First-principles data

WReS$_4$ (R3m) by rev-vdW-DF2 => energy of formation -0.67 eV/atom
NiFe$_5$Mn$_2$ (Imm2) by MEAM (force field) => volume 11.8 Å³/atom
ordered Mg$_{0.5}$Hg$_{0.5}$GeP$_2$ (I$\bar{4}$), uniaxial [001] strain of +2.4%, laterally clamped by LAK => onset of strong absorption (10 per μm) 2.337 eV, reflectance at 589 nm 34.53 %, refractive index at 589 nm 3.839, extinction coefficient at 589 nm 0.202, refractive index at 193 nm 1.712, extinction coefficient at 193 nm 2.304
ordered La$_4$ScSbSe$_{0.5}$S$_{1.5}$ (C2/m), lattice parameters set to La$_8$Al$_2$Sb$_2$SeS$_3$ values by r2SCAN => density of states within about 0.4 eV of the Fermi level 1.021 states/eV per atom
In$_2$LiF$_6$ (P321) by LAK (remark: doubtful: it includes the strain energy of another functional's geometry) => energy of formation -2.83 eV/atom
Pb3CdSe2Te2 (R-3m), +0.75% biaxial strain in the (11-20) plane by B3PW91 => calculated band gap 1.38 eV
Tl4WO5 (I4) by PBEsol => energy of formation -1.31 eV/atom
rh-indium sesquioxide, +2.25% [1$\bar{1}$00]/[11$\bar{2}$0] shear strain by BLYP => energy relative to the unstrained cell 1.270 meV/atom, shear stress 1.286 GPa
Ga$_5$FeY (P4/mmm) by PBEsol (remark: without LO-TO splitting) => top optical phonon 276 cm-1
GaIn$_6$N$_7$ (R3), -2.4% uniaxial strain parallel to [1$\bar{1}$00] by PBEsol => volume 14.7 Å³/atom
Al$_2$Zn$_3$O$_6$ (R3m) by PBEsol => energy of formation -2.14 eV/atom
Ti$_3$GeN$_2$ (P6$_3$/mmc) by r2SCAN => lattice constant a 3.004 Å, lattice constant c 17.88 Å, density 5.807 g/cm³, mean distance to the nearest neighbour 2.201 Å
MgBa$_2$N$_6$Si$_6$O$_6$ (R$\bar{3}$) by PBEsol => volume 13.6 Å³/atom
C$_2$H$_9$N$_4$O$_4$As (Cc), at a pressure of 1.5 GPa by HSE06+D3(BJ) => calculated band gap 6.39 eV
chalcopyrite AgInSe2 (I-42d) by rMGGAC (remark: doubtful: the run may have ended in a false, metastable or unconverged electronic or spin state) => median energy of the optical transitions 5.531 eV
Sn$_4$Cu$_2$Co (C2/m) by r2SCAN => energy of formation 0.05 eV/atom
Ba6Mo2N6O (R-3) by r2SCAN (remark: without LO-TO splitting) => top optical phonon 842 cm-1
ordered Hf$_{0.5}$Zr$_{0.5}$O$_2$ (Cmmm) by r2SCAN => energy of formation -3.81 eV/atom
H$_4$PdO$_2$I$_2$ (Pmna), at a pressure of 2.5 GPa by GW (G₀W₀@r²SCAN) => onset of strong absorption (10 per μm) 1.881 eV, reflectance at 589 nm 30.03 %, refractive index at 589 nm 2.972, extinction coefficient at 589 nm 1.102, refractive index at 193 nm 2.252, extinction coefficient at 193 nm 0.329
rutile vanadium(IV) oxide (P4$_2$/mnm) by HSE12 => net moment 0.33 μB/atom
CdUCa$_2$O$_6$ (Fm$\bar{3}$m) by PBE0-1/3 => calculated band gap 5.28 eV
BaSrH2Br4 (P1), P1 order with 50% unlike pairs by HSE06 => volume 29.0 Å³/atom
Ni$_3$P$_2$ (P$\bar{4}$m2) by PBEsol => energy of formation -0.46 eV/atom
Pt$_4$Rh$_5$ (I4/mmm), -0.75% uniaxial strain parallel to [110] by r2SCAN => lattice constant a 8.189 Å, lattice constant c 3.873 Å, density 16.56 g/cm³, mean distance to the nearest neighbour 2.697 Å, shortest distance from Rh to its first shell of neighbours 2.659 Å, longest distance from Rh to its first shell of neighbours 2.765 Å